{"formula": "rhombohedral ordered Al0.75In0.25Sb0.25As0.75", "sg": "R3m, no. 160", "xc": "HSE06+D3(BJ)", "remark": "doubtful: it includes the strain energy of another functional's geometry", "ΔE_mix vs. P-43m Al3InSb4 and P-43m Al3InAs4 [meV atom⁻¹]": 25.81}
{"formula": "orthorhombic ordered Al0.75In0.25Sb0.5As0.5", "sg": "Cmm2, no. 35", "xc": "DFT-PBEsol", "remark": "doubtful: it includes the strain energy of another functional's geometry", "ΔE_mix vs. P-43m Al3InSb4 and P-43m Al3InAs4 [meV atom⁻¹]": 29.69}